Simulation summary

SrYAuS<sub>3</sub> (Cmcm) by DFT (r2SCAN) -> ΔH<sub>f</sub> -1.78 eV atom⁻¹
BCo₄Ho (P6/mmm) by DFT (r2SCAN) -> ΔH<sub>f</sub> -0.24 eV atom⁻¹
Na<sub>2</sub>NiPuO<sub>6</sub> (P2<sub>1</sub>/c) by r²SCAN+U -> ΔH<sub>f</sub> -1.86 eV atom⁻¹
Ta3Te4Se2 (P3m1) by r²SCAN+rVV10 -> ΔH<sub>f</sub> -0.55 eV atom⁻¹